Simulation summary

NiCo2Fe2(11-20) surface [R3m], 6.2 Å film by r²SCAN → surface energy σ 2.39 J m⁻²
Al2Zn2Mg7(100) surface [C2/m], 10.6 Å film by r²SCAN → surface energy σ 0.87 J m⁻²
TlCs2Sb(010) surface [Imm2], 9.4 Å film by WC → surface energy σ 0.28 J m⁻²
MoTiV2O8(010) surface [Cmm2], 9.9 Å film by HSE (remark: doubtful: it includes the strain energy of another functional's geometry) → surface energy σ 0.38 J m⁻²
Bi2In3Ca(110) surface [C2/c], 11.2 Å film by HSE (remark: doubtful: it includes the strain energy of another functional's geometry) → surface energy σ 0.27 J m⁻²
Ta2S3(110) surface [P2_1/m], 8.6 Å film by r²SCAN → surface energy σ 1.46 J m⁻²
L21 GaNi2Hf(110) surface, 8.5 Å film by SevenNet-l3i5 (machine-learned potential) → surface energy σ 1.32 J m⁻²
IrNb2HfO8(100) surface [Cmmm], 10.2 Å film by r²SCAN → surface energy σ 1.77 J m⁻²